First-principles data

formula  space group  case  expt.  method  result
HfTaS2Te2  -  sheet, in-plane εxx = εyy = +1%  -  DFT-r2SCAN  DOS near EF (about ±0.2 eV) 0.468 states/eV per atom; E_strain 1.779 meV atom⁻¹; avg. in-plane σ2D (tension > 0) 0.848 N/m
Pd3Ni3GeSi2  P-6  +1% biaxial strain in the (0001) plane  -  SCAN  DOS near EF (about ±0.2 eV) 0.249 states/eV per atom
trigonal TaNb2N3  P-3m1, trigonal  -  -  DFT-PBE  DOS near EF (about ±0.2 eV) 0.457 states/eV per atom
tetragonal Co2Cu  I4/mcm, tetragonal  pressurized to 12 GPa  -  DFT-PBEsol  DOS near EF (about ±0.2 eV) 1.081 states/eV per atom; spin polarization near the Fermi level -69.64 %; highest spin magnetic moment among all atomic sites 1.667 Bohr magnetons
hexagonal MnB2  P6/mmm, hexagonal  same cell size and shape as TiB2  unstrained MnB2 (P6/mmm): ordered moment 2.6 μB (for Mn, 77 K)  DFT-PBEsol  DOS near EF (about ±0.2 eV) 0.561 states/eV per atom; mean Fermi velocity ⟨vF⟩ 3.239 10⁵ m/s; spin polarization near the Fermi level 10.92 %; highest spin magnetic moment among all atomic sites 2.209 Bohr magnetons
In  Fm-3m  -  -  DFT (LDA)  DOS near EF (about ±0.2 eV) 0.453 states/eV per atom; single-crystal elastic constant C11 47.22 GPa; single-crystal elastic constant C12 48.88 GPa; single-crystal elastic constant C44 9.56 GPa
orthorhombic PtSi  -  -  -  DFT-PBE  DOS near EF (about ±0.2 eV) 0.244 states/eV per atom
Cr3Se4  -  sheet, uniaxial strain of +2% parallel to the shortest primitive vector  -  DFT (LDA)  DOS near EF (about ±0.2 eV) 0.466 states/eV per atom; spin polarization near the Fermi level 90.49 %; highest spin magnetic moment among all atomic sites 3.841 Bohr magnetons; E_strain 2.071 meV atom⁻¹; uniaxial stress (tension positive) 2.199 N/m
hexagonal TiTaSi2  P-6m2, hexagonal  applied [11-20]–[0001] shear of +1.12%  -  DFT-PBEsol  DOS near EF (about ±0.2 eV) 0.419 states/eV per atom; mean Fermi velocity ⟨vF⟩ 6.556 10⁵ m/s; E_strain 0.736 meV atom⁻¹; σ_shear 1.396 GPa
Nb2InC MAX phase  P63/mmc  +1.5% biaxial strain in the (11-20) plane  -  DFT-r2SCAN  DOS near EF (about ±0.2 eV) 0.452 states/eV per atom; E_strain 7.266 meV atom⁻¹; half-trace of the in-plane stress tensor (compression negative) 4.894 GPa
cubic ScRuZn2  Fm-3m, cubic  -  -  r2SCAN+SOC  DOS near EF (about ±0.2 eV) 0.967 states/eV per atom; mean Fermi velocity ⟨vF⟩ 3.700 10⁵ m/s
tetragonal TiWRu2N2  P4mm, tetragonal  -  -  SCAN  DOS near EF (about ±0.2 eV) 0.666 states/eV per atom